Computed values

r2SCAN gives RuSi (Pm-3m) (under a constant hydrostatic pressure of 4 GPa, in shear on (110) along [001], other stresses relaxed, stress and strain counted from the hydrostatic state) a minimum eigenvalue of the acoustic tensor at 7% shear strain of 88.3 GPa and a minimum eigenvalue of the acoustic tensor at 10.5% shear strain of 79.9 GPa. r²SCAN+rVV10 predicts that SnS2 (P-3m1) (1T polytype, in tension along [10-10], other stresses relaxed) (remark: past the first instability in r2SCAN+rVV10) has a minimum eigenvalue of the acoustic tensor at 15% tensile strain of 3.9 GPa. r2SCAN gives tetragonal Al3Nb (No. 139) (D0₂₂, ideal shear in the (001)[010] system, relaxed (other stresses zero)) (remark: past the first instability in r2SCAN) a minimum eigenvalue of the acoustic tensor at 24.5% shear strain of 17.1 GPa and a minimum eigenvalue of the acoustic tensor at 28% shear strain of 7.6 GPa. r2SCAN gives monoclinic ZrO2 (No. 14) (baddeleyite structure, a < b < c, β = 99°, (011)[100] shear, all other stress components relaxed) a minimum eigenvalue of the acoustic tensor at 14% shear strain of 19.2 GPa.